- Ti7NbN8 [Fm-3m, no. 225], Ti(2p) photoemission peak, reference: titanium, in space group 194: DFT (r2SCAN) binding energy from the Fermi level 454.80 eV, binding energy shift 1.00 eV, initial state part of the shift 1.10 eV, screening part of the shift -0.10 eV
- CdAlCl4 [P-1, no. 2], holes: HSE06+SOC (remark: The holes are so heavy that they may hop rather than move in bands, which the calculation assumes) Seebeck coefficient at 900 K (doping 1e+18 per cm³) 788 μV/K, Seebeck coefficient at 900 K (doping 1e+19 per cm³) 590 μV/K, Seebeck coefficient at 900 K (doping 1e+20 per cm³) 391 μV/K, Seebeck coefficient at 900 K (doping 1e+21 per cm³) 184 μV/K
- V4SiSe4S4 [F-43m, no. 216]: DFT (r2SCAN) energy above hull 25 meV/atom, cohesive energy 4.48 eV/atom, density 4.39 g/cm³
- mullite-type NdMn2O5: r2SCAN+U mean phonon frequency (Nd) 150 cm-1, mean phonon frequency (Mn) 314 cm-1, mean phonon frequency (O) 453 cm-1